We ran DFT-HSE06 on BaLa2O4 (space group No. 227) and found that its me* is 0.49 m₀.

We ran r²SCAN+SOC on RaSnCl5F (space group No. 8) and found that its me* is 0.53 m₀.

We ran TASK on Na3SeO4F (space group No. 215) and found that its me* is 0.96 m₀.

When Mg4TeSe3 (space group No. 186) is calculated with PBEsol+D3, the me* is 0.18 m₀.

We ran DFT-r2SCAN on Sr2Si2As3P (space group No. 5) (remark: doubtful) and found that its me* is 0.40 m₀.

When LiGeNO (space group No. 59) is calculated with DFT-HSE06, the me* is 0.33 m₀.

We ran DFT-r2SCAN on NaCdP (space group No. 194) and found that its me* is 0.08 m₀.

We ran OFR2 on ZnAlBiTe (space group No. 160) and found that its me* is 0.04 m₀.

We ran vdW-DF3-opt2 on Mg2Zn2STe3 (space group No. 8) and found that its me* is 0.16 m₀.

We ran r²SCAN+rVV10+SOC on MgCd3Te2S2 (space group No. 42) and found that its me* is 0.16 m₀.

We ran DFT-HSE06 on Y3GaAlN5 (space group I4mm) and found that its me* is 0.18 m₀.

When Mg2ScNbO6 (space group No. 12) is calculated with DFT-PBEsol (remark: doubtful), the me* is 0.87 m₀.

We ran rVV10 on Bi4S3OCl4 (space group P3m1) (remark: doubtful) and found that its me* is 0.74 m₀.

When Fr4AgBr3 (space group No. 65) is calculated with MS0, the me* is 0.54 m₀.

We ran MN15-L on InScAl3N5 (space group No. 160) and found that its me* is 0.30 m₀.

We ran mBJ on SrCaSn2O6 (space group No. 38) and found that its me* is 0.43 m₀.